Computed values

| Crystal | Symmetry | System | Method | Remark | Result |
|---|---|---|---|---|---|
| SrPdIn | Pnma | (001) surface plane, Sr termination above Pd | r²SCAN | - | outward shift δz of outer Sr atoms with respect to mid-slab 0.07 angstrom |
| LiBrO4·H2O | C2/c | (101) surface, ending in half a plane of O over half a plane of O and H | r²SCAN | - | surface energy per unit area 0.2 J/m² |
| ordered In0.75Al0.25Sb | I-42m | In_i, in the growth limit that most favours this defect | r2SCAN+rVV10 with HSE06 band edges | further charges may be stable | defect formation energy ΔH_D,q (q = +2, E_F = E_V) 1.60 eV; defect formation energy ΔH_D,q (q = +1, E_F = E_V) 1.40 eV; defect formation energy ΔH_D,q (q = 0, E_F = E_V) 2.23 eV |
| Ta5GeB2 | I4/mcm | neutral Ta vacancy, site 4c at 0 0 0, Ta-rich | r²SCAN | - | formation enthalpy 2.9 eV |